Computed values

VSnSe4 [P-3m1]
functional: r²SCAN+rVV10
average DOS within approximately ±0.2 eV of the Fermi level: 0.442 states/eV per atom
degree of spin polarisation around EF: 71.57 %
largest atomic spin magnetic moment: 1.529 Bohr magnetons

MnCu3 [Cmmm], ε_[010] = -1.5%, uniaxial
functional: PBEsol
remark: not the ground state
average DOS within approximately ±0.2 eV of the Fermi level: 0.470 states/eV per atom
mean magnitude of the group velocity on the Fermi surface: 4.276 10⁵ m/s
degree of spin polarisation around EF: -31.54 %
largest atomic spin magnetic moment: 3.167 Bohr magnetons
strain energy: 0.670 meV atom⁻¹
uniaxial normal stress (compression negative): -1.064 GPa

Fe4Co2PtNi [Amm2], ε_[100] = -3.6%, uniaxial
functional: PBEsol
average DOS within approximately ±0.2 eV of the Fermi level: 0.797 states/eV per atom
degree of spin polarisation around EF: -55.29 %
largest atomic spin magnetic moment: 2.664 Bohr magnetons
uniaxial normal stress (compression negative): -7.656 GPa

niobium(IV) oxide [I4_1/amd], fixed TiO2 cell
functional: PBEsol
average DOS within approximately ±0.2 eV of the Fermi level: 0.248 states/eV per atom

NbP [P-6m2]
functional: PBE+rVV10L
average DOS within approximately ±0.2 eV of the Fermi level: 0.255 states/eV per atom

Cu3Au-type ScIr3
functional: LDA
average DOS within approximately ±0.2 eV of the Fermi level: 1.061 states/eV per atom
mean magnitude of the group velocity on the Fermi surface: 3.914 10⁵ m/s

NbTi3Si2Ge2 [Pmmm], at 2.5 GPa
functional: rSCAN
average DOS within approximately ±0.2 eV of the Fermi level: 0.538 states/eV per atom

LiPt7 [Fm-3m], ε_[110] = +0.8%, uniaxial
functional: r2SCAN
average DOS within approximately ±0.2 eV of the Fermi level: 1.071 states/eV per atom
strain energy: 0.657 meV atom⁻¹
uniaxial normal stress (compression negative): 1.788 GPa

CrNbSe4 [P-6m2]
functional: PBE
remark: doubtful
average DOS within approximately ±0.2 eV of the Fermi level: 0.482 states/eV per atom

Heusler MnFe2Al [Fm-3m], fixed MnFe2Si cell
functional: LDA
remark: doubtful
average DOS within approximately ±0.2 eV of the Fermi level: 0.658 states/eV per atom
degree of spin polarisation around EF: 85.88 %

WC-type NbN [P-6m2]
functional: r2SCAN
average DOS within approximately ±0.2 eV of the Fermi level: 0.087 states/eV per atom

RuCu2Al [Fm-3m], on the lattice of ZrCu2Al
functional: PBEsol
average DOS within approximately ±0.2 eV of the Fermi level: 0.713 states/eV per atom
mean magnitude of the group velocity on the Fermi surface: 3.313 10⁵ m/s
Drude plasma energy ħω_p averaged over directions: 4.295 eV
⟨ρλ⟩ (orientational average): 10.94 10⁻¹⁶ Ω m²